Computed values

Compound & Space group & Functional & Result \\
\hline
ZnRuTaO6 & P42nm & DFT (r2SCAN) & electron density of states mass 1.8 m_e; effective density of conduction states at 300 K 6e+19 per cm³; distance to the next conduction band of its spin 0.37 eV; hole mass 2.4 m_e; hole density of states mass 7.3 m_e; effective density of valence states at 300 K 4.9e+20 per cm³ \\
C11H8F7N2O3PS & Pc & r2SCAN+rVV10 & electron density of states mass 13 m_e; effective density of conduction states at 300 K 1.1e+21 per cm³; distance to the next conduction band 0.00 eV; hole density of states mass 29 m_e; effective density of valence states at 300 K 3.9e+21 per cm³; distance to the next valence band 0.00 eV \\